Computed values

r2SCAN+SOC run on NbTaZr₂Ge₂ (Immm), (001) plane strained biaxially by +3% finished: volume per atom = 19.4 Å3/atom